compound & symmetry & system & method & remark & specific surface energy [J m-2] \\
\hline
VCr$_2$Mn(110) & F$\bar{4}$3m & thickness t = 4.0 Å & r²SCAN+rVV10 & doubtful: the run may have ended in a false, metastable or unconverged electronic or spin state & 3.40 \\
Ti$_4$C$_2$SSe(11$\bar{2}$0) & P$\bar{6}$m2 & thickness t = 8.0 Å & DFT (r2SCAN) & - & 2.16 \\
Sc$_5$GeTe$_4$(100) & I4/m & thickness t = 4.6 Å & r²SCAN+D3(BJ)-ATM+SOC & doubtful: it includes the strain energy of another functional's geometry & 0.92 \\
lisiguangite (CuPtBiS$_3$) & - & (001)-oriented surface, thickness t = 18.7 Å & DFT-PBEsol & - & 0.38 \\
Tl$_2$TiO$_3$(100) & Pnma & thickness t = 6.3 Å & DFT-PBEsol & - & 0.31 \\
Sr$_5$AgZn$_4$(101) & P4/mmm & thickness t = 14.9 Å & DFT-PBEsol & - & 0.75 \\
PtPdZn4 & C2/m & (100) surface, 8.1 Å film & PET-OMat-S (machine-learned potential) & - & 0.83 \\
LaBiO2Se & P21/m & (010) surface, 8.1 Å film & r²SCAN+D4 & - & 0.70 \\
Pt$_2$Au(110) & I4/mmm & thickness t = 5.9 Å & MACE-MPA-0 (machine-learned potential) & - & 1.52 \\
Hf$_2$Sn(101) & I4/mcm & thickness t = 12.9 Å & DFT (r2SCAN) & - & 1.59 \\
TiMoN(110) & I4$_1$md & thickness t = 7.4 Å & MACE-MPA-0 (machine-learned potential) & - & 2.41 \\
AcZn$_2$VN$_4$(100) & I$\bar{4}$2m & thickness t = 8.0 Å & DFT (r2SCAN) & - & 1.47 \\
Sr$_4$SSe$_3$(010) & P2/c & thickness t = 8.7 Å & hybrid DFT (HSE06) & - & 0.74 \\
Na$_2$CdSTe(11$\bar{2}$0) & P3m1 & thickness t = 11.4 Å & DFT-PBEsol & - & 0.38 \\
NiSeS(001) & P2$_1$3 & thickness t = 11.3 Å & hybrid DFT (HSE06) & doubtful: it includes the strain energy of another functional's geometry & -0.14 \\
Pt$_7$ZnSi$_2$(100) & I4/mmm & thickness t = 3.9 Å & hybrid DFT (HSE06) & doubtful: it includes the strain energy of another functional's geometry & 1.82 \\
MnCoGe(10$\bar{1}$0) & P6$_3$/mmc & thickness t = 7.0 Å & hybrid DFT (HSE06) & doubtful: it includes the strain energy of another functional's geometry & 1.45 \\
CoSn4 & Ccce & (110) surface, 8.2 Å film & DFT-PBEsol & - & 0.77 \\
CeAgCd$_2$(110) & Fm$\bar{3}$m & thickness t = 5.0 Å & DFT (r2SCAN) & doubtful: it includes the strain energy of another functional's geometry & 0.79 \\
Y$_4$CuZn$_2$Ga(11$\bar{2}$0) & R$\bar{3}$m & thickness t = 12.4 Å & DFT-PBEsol & - & 1.15 \\
L12 TiIr3 & Pm-3m & (311) surface, 3.5 Å film & PET-MAD-S 1.6 (machine-learned potential) & - & 3.21 \\
CoPt2O6 & P-31m & (10-11) surface, 12.0 Å film & PET-OMat-S (machine-learned potential) & - & 0.95 \\
CaPd$_4$P$_2$(001) & P4$_2$/mnm & thickness t = 5.5 Å & rev-vdW-DF2 & doubtful: it includes the strain energy of another functional's geometry & 1.41 \\
SnGeTe$_2$(100) & Fdd2 & thickness t = 19.4 Å & DFT-PBEsol & - & 0.36 \\
Mg$_8$Pd$_2$Sn$_3$(100) & Cmmm & thickness t = 4.3 Å & hybrid DFT (HSE06) & doubtful: it includes the strain energy of another functional's geometry & 0.54 \\
ZrTi$_4$Ir(100) & C2/m & thickness t = 4.0 Å & PET-OMat-S (machine-learned potential) & - & 2.02 \\
Co$_2$AgCu(100) & I4/mmm & thickness t = 7.1 Å & DFT (r2SCAN) & - & 1.60 \\
InGaAl2O6 & C2/c & (001) surface, 10.4 Å film & r²SCAN+D3(BJ) & - & 1.31 \\
dicalcium cuprate (Ca$_2$CuO$_3$) & Immm & (100)-oriented surface, thickness t = 4.8 Å & DFT (r2SCAN) & - & 1.82 \\
NbPtSi(110) & Pnma & thickness t = 8.2 Å & DFT-PBEsol & - & 2.49 \\
Ru$_4$Ni(001) & Immm & thickness t = 19.6 Å & DFT-PBEsol & - & 3.08 \\
Sc$_5$As$_4$Se(010) & Immm & thickness t = 8.1 Å & hybrid DFT (HSE06) & doubtful: it includes the strain energy of another functional's geometry & 0.69 \\